rSCAN run on MnP-type PdGe (remark: doubtful: it includes the strain energy of another functional's geometry) finished: ΔHf = -0.42 eV per atom
MS0 run on Li3AgBr2 [I4/mmm] finished: ΔHf = -1.01 eV per atom
r2SCAN+rVV10 run on CaNiN [P42/mmc] finished: ΔHf = -0.79 eV per atom
r2SCAN run on InAl4N2As3 [I-4m2] finished: ΔHf = -0.55 eV per atom